DFT results

When Al6S7 (space group P21/m) is calculated with HSE06, the calculated energy band gap is 0.65 eV.
We ran Boltzmann equation in r2SCAN on warwickite BGaMgO4 and found that its coherence fraction κC/(κP + κC) at 300 K from r2SCAN BTE calculations is 6.05 %, its κL,max/κL,min at 300 K (r2SCAN, BTE) is 1.64, its r2SCAN BTE phonon thermal conductivity κph in the direction of poorest heat conduction at 300 K is 6.31 W m⁻¹ K⁻¹, its average phonon linewidth-to-frequency ratio at 300 K from the Boltzmann transport equation with r2SCAN is 1.90 % and its BTE-calculated mean phonon thermal conductivity κph at 300 K using the r²SCAN functional is 7.98 W m⁻¹ K⁻¹.
We ran r2SCAN on Ta5W11 (space group Pm) and found that its bandwidth of hyperbolic dispersion is 0.00 eV, its C* (CIE L*C*h) is 4, its CIE 1976 lightness (L*) is 79, its a* (CIE 1976 L*a*b*) is 2, its b* color value (+ yellow, − blue) is 3 and its minimum plasma energy over polarizations is 6.46 eV.
We ran r2SCAN on As3Cu2Gd2O (102) (space group P4/nmm) and found that its surface energy σ is 1.02 J/m².
We ran r2SCAN+U on CuO10P2Ti2 (space group P21/c) and found that its cell volume per atom is 11.8 A^3/atom.
When Ag2GaInTe4 (space group I-4) is calculated with perturbation theory (r2SCAN), the ε∞ (AMSET input) is 9.9.
When CuGd3O6 (space group Ia-3) is calculated with HSE06, the HSE06 frequency of the most intense IR mode is 258 cm-1, the band strength A of the most intense infrared absorption with the HSE06 hybrid functional is 2354 km/mol per formula unit, the summed intensity of all IR-active modes per unit volume with the HSE06 hybrid functional is 62.33 km/mol per Å³, the HSE06 intensity of the strongest IR band as a share of the total IR intensity is 26 % and the frequency of the highest optical mode at Γ calculated with the HSE06 hybrid functional, neglecting LO–TO splitting is 560 cm-1.
We ran HSE06 on CNNaO (space group R3m) and found that its calculated minimum direct band gap is 6.17 eV.